{"compound": "Sn3Si3C4Ge2", "space_group": "P3m1", "method": "PET-MAD-S 1.6 (machine-learned potential)", "remark": "without LO-TO splitting", "highest zone-center phonon frequency [cm⁻¹]": 869}
{"compound": "SnGeSe2", "space_group": "Pmc21", "method": "LDA", "volume [Å³ per atom]": 24}
{"compound": "Sn2ZnMg3O8", "space_group": "No. 166", "system": "under uniaxial strain of -0.8% in the [0001] direction", "method": "PBEsol", "remark": "doubtful", "hole mass (harmonic mean over directions) [m_e]": 1.874}
{"compound": "GaIn2ScO6", "space_group": "No. 146", "system": "under uniaxial strain of +1% in the [1-100] direction", "method": "PBE", "remark": "doubtful", "hole mass (harmonic mean over directions) [m_e]": 1.974}